Calculated properties

Compound; Space group; Theory; Remark; Result; experiment
RuSi (110) (P213)/Th3Sb4 (110) (I-43d); -; r²SCAN+rVV10; -; "work of separation 2.47 J/m²; shortest distance across 2.57 Å; interface dipole 0.934 eV"; -
Fe12GaSi3; R-3m; r2SCAN; -; magnetic moment 1.71 μB per atom; -
Ga2AsP (100) (P-4m2) [zincblende (110)] with a Ti8Se3 (001) (C2/m) overlayer; -; r²SCAN+rVV10 with HSE06 band edges; this method failed a lab check: a barrier's change between two metals on one substrate; "electron barrier 0.970 eV; hole barrier 0.790 eV"; -
GeAsSe (001) (Pnna)/BaHCl (001) (P4/nmm); -; r²SCAN+rVV10; -; "work of separation 0.208 J/m²; shortest distance across 3.42 Å; interface dipole -0.194 eV"; -
PdS (101) (P42/m)/HfSiO4 (101) (I41/amd) interface, lattice match 2; -; r²SCAN+rVV10 with HSE06 band edges; -; "valence offset (film less substrate) 1.06 eV; conduction offset (film less substrate) -5.35 eV"; -
amorphous SiO2/HfO2 with an oxide layer of 50% Al and 50% Nb; -; r2SCAN; a learned potential made the glass; "threshold shift 0.032 V; added thickness 2.68 Å; energy per cation from its crystalline oxide 0.207 eV"; -
junction between GaAs and In0.0625Al0.3125Ga0.625P, coherently strained to (001)-oriented GaAs; -; HSE06+SOC; -; "electron barrier from the first layer into the second 0.00392 eV; hole barrier from the first layer into the second 0.491 eV; calculated first layer's gap 1.30 eV; calculated second layer's gap 1.80 eV"; -
Os (10-11) (P63/mmc)/Cu (110) (Fm-3m), lattice match 3; -; r²SCAN+rVV10; -; "work of separation 4.11 J/m²; shortest distance across 2.39 Å; contact potential 0.837 eV"; -
NaErS2 (10-14) (R-3m) with a SrTl (110) (Pm-3m) overlayer; -; r²SCAN+rVV10 with HSE06 band edges; "this method failed a lab check: a barrier's change between two metals on one substrate; 4f levels left out"; "electron barrier 0.477 eV; hole barrier 2.66 eV"; -
NaI (100) (Fm-3m)/MgTe (10-10) (P63mc); -; r²SCAN+rVV10; -; "work of separation 0.235 J/m²; shortest distance across 2.96 Å; interface dipole -1.13 eV"; -
ThCl4 (101) (I41/amd)/CaIn2P2 (0001) (P63/mmc); -; r²SCAN+rVV10; -; "work of separation 0.511 J/m²; shortest distance across 2.65 Å; interface dipole 0.0317 eV"; -
NaHoS2 (10-14) (R-3m)/AgCuS (010) (Cmcm); -; r²SCAN+rVV10; -; "work of separation 0.488 J/m²; shortest distance across 2.81 Å; interface dipole 0.261 eV"; -
Au (111)–ZrO2 (110) (polar orthorhombic hafnia structure) interface; -; r²SCAN+rVV10 with HSE06 band edges; -; electron barrier 2.94 eV; Au on ZrO2: Schottky barrier for electrons 3.5 eV (ALD film on (100) Si, internal photoemission)
NbN (10-12) (P-6m2)/ZnIn2Se4 (001) (I-4), lattice match 4; -; r²SCAN+rVV10; this method failed a lab check: work of separation; work of separation 2.54 J/m²; -
Bi(0001) on NbC(001) (rock salt structure); -; r²SCAN+rVV10; -; "work of separation 0.680 J/m²; work of adhesion (at most twice the metal's surface energy) 0.622 J/m²; contact angle 0 degrees; spacing 2.91 Å"; -
R-3m Al4C3(0001) on C2/m NiPS3(001); -; r²SCAN+rVV10 with HSE06 band edges; -; "valence offset (film less substrate) 1.51 eV; conduction offset (film less substrate) 0.656 eV"; -